DFT results

At the PBE0-D3(BJ)//ωB97X-D3(BJ) level, dissociative electron attachment to gas-phase AlCl2(NH2) yielding Cl⁻ and AlCl(NH2) (remark: not checked against measurements) shows a thermochemical threshold energy at 0 K of 1.44 eV.

At the r²SCAN-D4//ωB97X-D3(BJ) level, the gas-phase dissociative ionization e⁻ + 4-ClC6H4NH2 → C6H5ClN (SMILES [NH]c1ccc(Cl)cc1) + H⁺ + 2 e⁻ (parent molecule: 4-chloroaniline) shows a thermochemical threshold energy at 0 K of 17.28 eV.

At the ωB97M-V//ωB97X-D3(BJ) level, the gas-phase dissociative ionization e⁻ + GaCl(NEtMe) → Ga(NEtMe) + Cl⁺ + 2 e⁻ (remark: not checked against measurements) shows a thermochemical threshold energy at 0 K of 15.42 eV.

According to PBE0-D3(BJ)//ωB97X-D3(BJ), TiF4⁻ formation from gaseous TiF4(CO) by electron-induced dipolar dissociation with loss of CO⁺ (remark: not checked against measurements) has a thermochemical threshold energy at 0 K of 12.54 eV.

At the r²SCAN-D4//ωB97X-D3(BJ) level, the reaction GeF3(OH)(g) + e⁻ → GeF2(OH)⁺(g) + F⁻(g) + e⁻ (remark: not checked against measurements) shows a thermochemical threshold energy at 0 K of 11.25 eV.

At the CCSD(T)//ωB97X-D3(BJ) level, dissociative electron attachment to gas-phase RhOI2 yielding I⁻ and RhOI (remark: not checked against measurements; some of this molecule's thresholds have a large triples correction) shows a thermochemical threshold energy at 0 K of -0.91 eV.

At the ωB97M-V//ωB97X-D3(BJ) level, the gas-phase ion-pair formation e⁻ + HC3N → CHCC⁻ + N⁺ + e⁻ (parent molecule: cyanoacetylene) (remark: not checked against measurements; a ground state's spin is unsure) shows a thermochemical threshold energy at 0 K of 21.00 eV.

According to B2GP-PLYP-D3(BJ)//ωB97X-D3(BJ), the gas-phase dissociative ionization e⁻ + SeH(OMe) → SeH + OCH3⁺ (rearranged) + 2 e⁻ (remark: not checked against measurements) has a thermochemical threshold energy at 0 K of 9.28 eV.

According to B2GP-PLYP-D3(BJ)//ωB97X-D3(BJ), the reaction TeHF(g) + e⁻ → TeF⁺(g) + H⁻(g) + e⁻ (remark: not checked against measurements) has a thermochemical threshold energy at 0 K of 11.12 eV.

At the ωB97M-V//ωB97X-D3(BJ) level, the gas-phase dissociative ionization e⁻ + ZnCl(dmp) → ZnCl + dmp⁺ (rearranged) + 2 e⁻ (dmp: 3-dimethylaminopropyl) (remark: not checked against measurements) shows a thermochemical threshold energy at 0 K of 8.53 eV.

According to B2GP-PLYP-D3(BJ)//ωB97X-D3(BJ), the gas-phase dissociative electron attachment e⁻ + YMeCl2 → YCl2⁻ + CH3 (remark: not checked against measurements) has a thermochemical threshold energy at 0 K of 1.26 eV.

According to CCSD(T)//ωB97X-D3(BJ), the gas-phase dissociative electron attachment e⁻ + pyrrolidine → C4H8N⁻ (SMILES [CH]1CCCN1) + H (remark: not checked against measurements) has a thermochemical threshold energy at 0 K of 4.11 eV.

At the B2GP-PLYP-D3(BJ)//ωB97X-D3(BJ) level, the gas-phase dissociative ionization e⁻ + 1,3-C4H6 → CH2CHCHCH + H⁺ + 2 e⁻ (parent molecule: 1,3-butadiene) (remark: this method's mean absolute error is over its lab check's limit) shows a thermochemical threshold energy at 0 K of 18.31 eV.

At the r²SCAN-D4//ωB97X-D3(BJ) level, gas-phase GeH⁺ production via e⁻ + GeH(SiH3) → GeH⁺ + SiH3 + 2e⁻ (remark: not checked against measurements) shows a thermochemical threshold energy at 0 K of 10.31 eV.

At the CCSD(T)//ωB97X-D3(BJ) level, electron-impact ion-pair formation from gas-phase C2H5F yielding CH2F⁺ and CH3⁻ (parent molecule: fluoroethane) (remark: not checked against measurements) shows a thermochemical threshold energy at 0 K of 12.85 eV.

At the PBE0-D3(BJ)//ωB97X-D3(BJ) level, the gas-phase reaction e + RuOCl → RuO + Cl⁺ + 2e (remark: not checked against measurements; a ground state's spin is unsure) shows a thermochemical threshold energy at 0 K of 16.58 eV.

At the r²SCAN-D4//ωB97X-D3(BJ) level, the gas-phase dissociative ionization e⁻ + Mo(CO)(PMe3) → Mo(PMe3) + CO⁺ + 2 e⁻ (remark: not checked against measurements; a ground state's spin is unsure) shows a thermochemical threshold energy at 0 K of 15.70 eV.

According to r²SCAN-D4//ωB97X-D3(BJ), the gas-phase dissociative electron attachment e⁻ + MoF5(SMe) → MoF4(SMe)⁻ + F (remark: not checked against measurements) has a thermochemical threshold energy at 0 K of 1.11 eV.

At the ωB97M-V//ωB97X-D3(BJ) level, the gas-phase ion-pair formation e⁻ + WO(OH)2 → W(OH)2⁺ + O⁻ + e⁻ (remark: not checked against measurements) shows a thermochemical threshold energy at 0 K of 13.11 eV.

At the ωB97M-V//ωB97X-D3(BJ) level, the gas-phase dissociative electron attachment e⁻ + Fe(CO)3(OH2) → Fe(CO)3⁻ + H2O (remark: not checked against measurements; a ground state's spin is unsure) shows a thermochemical threshold energy at 0 K of -0.60 eV.

At the ωB97M-V//ωB97X-D3(BJ) level, the gas-phase dissociative electron attachment e⁻ + GeEt → Ge + C2H5⁻ (remark: not checked against measurements; an atom's spin-orbit lowering may be too small) shows a thermochemical threshold energy at 0 K of 2.67 eV.

At the CCSD(T)//ωB97X-D3(BJ) level, the gas-phase dissociative ionization e⁻ + SbH2(SiH3) → SbH2⁺ + SiH3 + 2 e⁻ (remark: not checked against measurements) shows a thermochemical threshold energy at 0 K of 11.00 eV.

At the ωB97M-V//ωB97X-D3(BJ) level, the gas-phase dissociative electron attachment e⁻ + PtOCl2 → PtCl2 + O⁻ (remark: not checked against measurements; a ground state's spin is unsure) shows a thermochemical threshold energy at 0 K of 0.87 eV.

According to ωB97M-V//ωB97X-D3(BJ), the gas-phase dissociative ionization e⁻ + YCl3(NH3) → YCl2(NH3) + Cl⁺ + 2 e⁻ (remark: not checked against measurements) has a thermochemical threshold energy at 0 K of 18.73 eV.

At the r²SCAN-D4//ωB97X-D3(BJ) level, the gas-phase dissociative electron attachment e⁻ + In(CH2Ph)Cl2 → In(CH2Ph)Cl + Cl⁻ (remark: not checked against measurements) shows a thermochemical threshold energy at 0 K of 0.09 eV.

At the PBE0-D3(BJ)//ωB97X-D3(BJ) level, the gas-phase dissociative ionization e⁻ + BBr3(py) → BBr3⁺ + pyridine + 2 e⁻ (py: pyridine) (remark: not checked against measurements) shows a thermochemical threshold energy at 0 K of 11.48 eV.

According to PBE0-D3(BJ)//ωB97X-D3(BJ), the gas-phase dissociative ionization e⁻ + Ru(dmbd)(CO) → Ru(CO) + dmbd⁺ + 2 e⁻ (dmbd: 2,3-dimethylbutadiene) (remark: not checked against measurements) has a thermochemical threshold energy at 0 K of 10.91 eV.

According to PBE0-D3(BJ)//ωB97X-D3(BJ), gas-phase W(CO)3⁺ production via e⁻ + W(CO)4 → W(CO)3⁺ + CO + 2e⁻ (remark: not checked against measurements) has a thermochemical threshold energy at 0 K of 10.14 eV.

According to ωB97M-V//ωB97X-D3(BJ), the gas-phase dissociative ionization e⁻ + 1,3-C4F6 → CF2CFCCF2⁺ + F + 2 e⁻ (parent molecule: hexafluoro-1,3-butadiene) has a thermochemical threshold energy at 0 K of 12.92 eV.

According to B2GP-PLYP-D3(BJ)//ωB97X-D3(BJ), the gas-phase dissociative ionization e⁻ + SnCl4(NHMe2) → SnCl4 + HNMe2⁺ + 2 e⁻ (remark: not checked against measurements) has a thermochemical threshold energy at 0 K of 9.07 eV.

At the r²SCAN-D4//ωB97X-D3(BJ) level, dissociative electron attachment to gas-phase Mo(CF3)Cl5 forming CF3⁻ and MoCl5 (remark: not checked against measurements) shows a thermochemical threshold energy at 0 K of -0.99 eV.

According to r²SCAN-D4//ωB97X-D3(BJ), the gas-phase dissociative electron attachment e⁻ + Ge(OH) → Ge⁻ + OH (remark: not checked against measurements) has a thermochemical threshold energy at 0 K of 2.79 eV.